LDA gives pyrite PdSe₂ (remark: doubtful: it includes the strain energy of another functional's geometry) an energy of formation of -0.30 eV per atom.
PBEsol predicts that CoGa₂Ni (space group P4/mmm) ((3+3) SL) has a density of 9.149 g/cm³, a mean distance to the nearest neighbour of 2.471 Å, a lattice constant a of 2.857 Å, a lattice constant c of 17.15 Å, a mean distance from Co to its 8 nearest neighbours of 2.465 Å and a mean distance from Ni to its 8 nearest neighbours of 2.484 Å.
PBEsol predicts that AlTe (space group P63/mmc) has an energy of formation of -0.22 eV per atom.
PET-MAD-S 1.6 (machine-learned potential) gives BaLaCuSe3 (space group P21/m) an energy of formation of -1.86 eV per atom.
PBEsol predicts that ordered Mg₀.₅Cd₀.₅CoNiIn (space group P4̄m2) ((1+1) SL) has a density of 8.749 g/cm³, a mean distance to the nearest neighbour of 2.640 Å, a lattice constant a of 4.308 Å, a lattice constant c of 6.152 Å, a mean distance from Mg to its 8 nearest neighbours of 2.636 Å and a mean distance from Cd to its 8 nearest neighbours of 2.658 Å.
PBEsol predicts that ordered AlSe₀.₅S₀.₅ (space group Cmme) ((2+2) SL) has a volume of 18.5 Å³ per atom.
PET-OMat-S+D3(BJ) (machine-learned potential) gives wurtzite CdTe (space group P6₃mc) an elastic constant C44 of 10.40 GPa, a Poisson's ratio (Hill average) of 0.363, a longitudinal speed of sound in a polycrystal of 3.146 km/s, a transverse speed of sound in a polycrystal of 1.459 km/s and an elastic Debye temperature of 150.0 K. In the lab, CdTe (F-43m) shows a Poisson's ratio of 0.4 and a longitudinal speed of sound of 3.08 km/s. In the lab, CdTe (cubic, F-43m) shows a Debye temperature of 162 K (300 K). In the lab, CdTe (zincblende, F-43m) shows a transverse speed of sound of 1.7 km/s (300 K).
HSE06 gives ordered Ga₂Se₁.₅S₀.₅Te (space group Cm) a mean distance from Ga to its 4 nearest neighbours of 2.461 Å.
HSE06 predicts that Ag3Al (space group Pmmn) has a theoretical band gap of 0.00 eV.
MACE-MPA-0 (machine-learned potential) predicts that ordered ZnSi₀.₅Ge₀.₅P₂ (space group Pc) ((2+2) SL) has an energy of formation of -0.20 eV per atom.
SCAN predicts that Al₃SbTe₂ (space group I4/mmm) (remark: doubtful: it includes the strain energy of another functional's geometry) has an energy of formation of -0.15 eV per atom.
r²SCAN predicts that AsTi₂ (space group I4/mmm) has an energy of formation of -0.94 eV per atom.